Simulation summary

[HSE06] Si substituting for C near the interface of nitrided SiO2 with 4H-SiC(11-20), on the 4H-SiC side, 3.8 Å from interface 2, site with 4 Si nearest neighbors (remark: one site in one model; one charge is only metastable; this method missed its lab check; includes rebonding): vertical +2-to-+1 level measured from the valence band maximum of 4H-SiC = 1.25 eV, ionic relaxation energy in charge state +1 after a vertical transition from charge state +2 = 1.29 eV, offset ΔQ of the potential energy minima in the configuration coordinate diagram, +2/+1 = 4.0 amu^½ Å